Simulation summary

When gaseous GaF2I (name: difluoroiodogallium) is calculated with G0W0@ωB97X-D3(BJ)//ωB97X-D3(BJ), the E_B of occupied level 1 (numbered from the HOMO, degenerate levels grouped) is 11.0 eV.
When gaseous AlH3(py) (name: trihydrido(pyridine)aluminium) is calculated with G0W0@ωB97X-D3(BJ)//ωB97X-D3(BJ), the E_B of occupied level 1 (numbered from the HOMO, degenerate levels grouped) is 9.8 eV.
We ran G0W0@ωB97X-D3(BJ)//ωB97X-D3(BJ) on gaseous PdF(acac) (name: (acetylacetonato)fluoropalladium) (remark: not checked against measurements) and found that its E_B of occupied level 1 (numbered from the HOMO, degenerate levels grouped) is 9.2 eV, its E_B of occupied level 2 (numbered from the HOMO, degenerate levels grouped) is 9.8 eV, its E_B of occupied level 3 (numbered from the HOMO, degenerate levels grouped) is 10.2 eV, its E_B of occupied level 4 (numbered from the HOMO, degenerate levels grouped) is 10.4 eV, its E_B of occupied level 5 (numbered from the HOMO, degenerate levels grouped) is 10.7 eV and its E_B of occupied level 6 (numbered from the HOMO, degenerate levels grouped) is 11.2 eV.
We ran G0W0@ωB97X-D3(BJ)//ωB97X-D3(BJ) on gaseous HfCl4(AsH3) (name: (arsine)tetrachlorohafnium) (remark: not checked against measurements) and found that its E_B of occupied level 1 (numbered from the HOMO, degenerate levels grouped) is 10.7 eV, its E_B of occupied level 2 (numbered from the HOMO, degenerate levels grouped) is 11.5 eV, its E_B of occupied level 3 (numbered from the HOMO, degenerate levels grouped) is 11.8 eV, its E_B of occupied level 4 (numbered from the HOMO, degenerate levels grouped) is 12.4 eV, its E_B of occupied level 5 (numbered from the HOMO, degenerate levels grouped) is 12.7 eV and its E_B of occupied level 6 (numbered from the HOMO, degenerate levels grouped) is 13.1 eV.
We ran G0W0@ωB97X-D3(BJ)//ωB97X-D3(BJ) on gaseous GaH3(OH2) (name: aquatrihydridogallium) and found that its E_B of occupied level 1 (numbered from the HOMO, degenerate levels grouped) is 10.5 eV.
When gaseous TMCTS (name: 2,4,6,8-tetramethylcyclotetrasiloxane) is calculated with G0W0@ωB97X-D3(BJ)//ωB97X-D3(BJ), the E_B of occupied level 1 (numbered from the HOMO, degenerate levels grouped) is 10.7 eV, the E_B of occupied level 2 (numbered from the HOMO, degenerate levels grouped) is 11.0 eV, the E_B of occupied level 3 (numbered from the HOMO, degenerate levels grouped) is 11.5 eV, the E_B of occupied level 4 (numbered from the HOMO, degenerate levels grouped) is 11.8 eV, the E_B of occupied level 5 (numbered from the HOMO, degenerate levels grouped) is 12.2 eV and the E_B of occupied level 6 (numbered from the HOMO, degenerate levels grouped) is 12.6 eV.
We ran G0W0@ωB97X-D3(BJ)//ωB97X-D3(BJ) on gaseous RhCl2 (name: rhodium dichloride) (remark: not checked against measurements) and found that its E_B of occupied level 1 (numbered from the HOMO, degenerate levels grouped) is 10.4 eV, its E_B of occupied level 2 (numbered from the HOMO, degenerate levels grouped) is 10.9 eV, its E_B of occupied level 3 (numbered from the HOMO, degenerate levels grouped) is 10.9 eV, its E_B of occupied level 4 (numbered from the HOMO, degenerate levels grouped) is 11.6 eV, its E_B of occupied level 5 (numbered from the HOMO, degenerate levels grouped) is 12.1 eV and its E_B of occupied level 6 (numbered from the HOMO, degenerate levels grouped) is 12.3 eV.
When gaseous BF3(PMe3) (name: trifluoro(trimethylphosphine)boron) is calculated with G0W0@ωB97X-D3(BJ)//ωB97X-D3(BJ), the E_B of occupied level 1 (numbered from the HOMO, degenerate levels grouped) is 10.6 eV, the E_B of occupied level 2 (numbered from the HOMO, degenerate levels grouped) is 13.2 eV, the E_B of occupied level 3 (numbered from the HOMO, degenerate levels grouped) is 13.3 eV, the E_B of occupied level 4 (numbered from the HOMO, degenerate levels grouped) is 13.7 eV, the E_B of occupied level 5 (numbered from the HOMO, degenerate levels grouped) is 14.4 eV and the E_B of occupied level 6 (numbered from the HOMO, degenerate levels grouped) is 14.8 eV.
We ran G0W0@ωB97X-D3(BJ)//ωB97X-D3(BJ) on gaseous Si(NMe2)3 (name: tris(dimethylamido)silicon) (remark: not checked against measurements) and found that its E_B of occupied level 1 (numbered from the HOMO, degenerate levels grouped) is 6.5 eV, its E_B of occupied level 2 (numbered from the HOMO, degenerate levels grouped) is 8.4 eV, its E_B of occupied level 3 (numbered from the HOMO, degenerate levels grouped) is 8.6 eV, its E_B of occupied level 4 (numbered from the HOMO, degenerate levels grouped) is 8.8 eV, its E_B of occupied level 5 (numbered from the HOMO, degenerate levels grouped) is 9.5 eV and its E_B of occupied level 6 (numbered from the HOMO, degenerate levels grouped) is 12.1 eV.
When gaseous GeH3 (name: germyl radical) is calculated with G0W0@ωB97X-D3(BJ)//ωB97X-D3(BJ) (remark: not checked against measurements), the E_B of occupied level 1 (numbered from the HOMO, degenerate levels grouped) is 8.8 eV, the E_B of occupied level 2 (numbered from the HOMO, degenerate levels grouped) is 12.4 eV, the E_B of occupied level 3 (numbered from the HOMO, degenerate levels grouped) is 12.8 eV, the E_B of occupied level 4 (numbered from the HOMO, degenerate levels grouped) is 18.0 eV and the E_B of occupied level 5 (numbered from the HOMO, degenerate levels grouped) is 18.7 eV.
When gaseous SnHI (name: hydridoiodotin) is calculated with G0W0@ωB97X-D3(BJ)//ωB97X-D3(BJ), the E_B of occupied level 1 (numbered from the HOMO, degenerate levels grouped) is 8.8 eV.
When gaseous MnCp(CO)(CNMe) (name: carbonyl(cyclopentadienyl)(methyl isocyanide)manganese) is calculated with G0W0@ωB97X-D3(BJ)//ωB97X-D3(BJ) (remark: not checked against measurements; a ground state's spin is unsure), the E_B of occupied level 1 (numbered from the HOMO, degenerate levels grouped) is 5.9 eV, the E_B of occupied level 2 (numbered from the HOMO, degenerate levels grouped) is 6.2 eV, the E_B of occupied level 3 (numbered from the HOMO, degenerate levels grouped) is 6.6 eV, the E_B of occupied level 4 (numbered from the HOMO, degenerate levels grouped) is 7.3 eV, the E_B of occupied level 5 (numbered from the HOMO, degenerate levels grouped) is 7.6 eV and the E_B of occupied level 6 (numbered from the HOMO, degenerate levels grouped) is 8.7 eV.
We ran G0W0@ωB97X-D3(BJ)//ωB97X-D3(BJ) on gaseous InMe3(thf) (name: trimethyl(tetrahydrofuran)indium) and found that its E_B of occupied level 1 (numbered from the HOMO, degenerate levels grouped) is 8.7 eV.
We ran G0W0@ωB97X-D3(BJ)//ωB97X-D3(BJ) on gaseous Ta(NtBu)(OH)3 (name: (tert-butylimido)trihydroxotantalum) (remark: not checked against measurements) and found that its E_B of occupied level 1 (numbered from the HOMO, degenerate levels grouped) is 9.2 eV, its E_B of occupied level 2 (numbered from the HOMO, degenerate levels grouped) is 11.4 eV, its E_B of occupied level 3 (numbered from the HOMO, degenerate levels grouped) is 11.8 eV, its E_B of occupied level 4 (numbered from the HOMO, degenerate levels grouped) is 12.2 eV, its E_B of occupied level 5 (numbered from the HOMO, degenerate levels grouped) is 12.3 eV and its E_B of occupied level 6 (numbered from the HOMO, degenerate levels grouped) is 12.9 eV.
When gaseous GaCl2(NH2) (name: amidodichlorogallium) is calculated with G0W0@ωB97X-D3(BJ)//ωB97X-D3(BJ), the E_B of occupied level 1 (numbered from the HOMO, degenerate levels grouped) is 10.6 eV.
When gaseous AlMe2I (name: iododimethylaluminium) is calculated with G0W0@ωB97X-D3(BJ)//ωB97X-D3(BJ), the E_B of occupied level 1 (numbered from the HOMO, degenerate levels grouped) is 9.6 eV.